{"formula": "a-In–Ga–Zn–O with cation ratio In:Ga:Zn = 3:1:2", "case": "O atom (bonded to 1 In, 1 Ga and 1 Zn; to 3 In without the defect; 3.93 Å from the defect) at interstitial H (charge -1; as a hydroxyl; nearest metals Zn at 2.2 Å, In at 2.5 Å, In at 2.7 Å, Ga at 3.3 Å and Ga at 3.3 Å)", "xc": "r2SCAN", "remark": "such values missed their lab check; a learned potential made the glass; the structure isn't a minimum in HSE06; it may ionize in a larger cell; metals trap two of the electrons, and in HSE06 such forms are almost never as stable as charge +1; includes a lasting rearrangement of the glass", "¹⁷O C_Q [MHz]": 5.08, "asymmetry parameter of the nuclear quadrupole interaction": 0.12}